We ran DFT (LDA) on neutral Li(Sb) in orthorhombic Rb2Li4SbBi (space group No. 25) (calculated in a cell of 32 atoms) and found that its net spin moment of the cell is 0.000 μB and its largest spin moment on one atom is 0.000 μB.